DFT results

Calculations on Li2Mn3Si2O8 (P1) with PBE yield a density of 3.27 g/cm³, an energy above competing phases of 43 meV/atom and a cohesive energy of 5.36 eV/atom.
Calculations on FeLiAs (P6_3mc, No. 186) with r2SCAN yield a magnetic moment of 0.00 μB per atom.
Calculations on PdBF7 (P2/c, No. 13) with r2SCAN yield a calculated least direct gap of 0.05 eV.
Calculations on FeCoF6 (P2/m, No. 10) with r²SCAN linear response, Monte Carlo yield a Néel temperature by linear response of 579 K.